DFT results

r2SCAN+rVV10 predicts that NbSeS [Pnma, No. 62] (remark: the magnetic order is undecided) has a magnetic moment of 0.28 μB per atom.